AgCuTi2 (space group P4mm), +1.12% shear, axes [001] and [100]
functional: DFT-PBE
computed band gap: 0.0 eV

Ca2H3AsO6 (space group P-62m)
functional: HSE06@PBE
computed band gap: 2.9 eV